Simulation summary

Si8Ge3C3Sn2 in No. 6, under an applied pressure of 1.5 GPa by r²SCAN -> mean density of states in a window of roughly ±0.4 eV centred on EF 0.098 states/eV per atom
Mg-Pt-Pd-In compound Mg4Pt2PdIn in No. 166 by r²SCAN -> average volume per atom 17 Å³ per atom